First-principles data

We ran r²SCAN+rVV10 on the etch step *MoOF2 + *F → MoOF3(g) (the Mo is an adatom, and takes F from the terrace) on Mo(110) with 3.6 F/nm² on the terrace (1.12 nm² supercell) (remark: not checked against measurements) and found that its reaction energy (to the adsorbed product in its lowest form found) is 0.22 eV.
When CH₃C(CH₂)CHC(CH₂)CH₂* → CH₃C(CH)CHC(CH₂)CH₂* + H* on Ru(101̄5) is calculated with optB88-vdW//rev-vdW-DF2 (remark: not checked against measurements), the reaction energy (each species adsorbed separately) is 0.09 eV.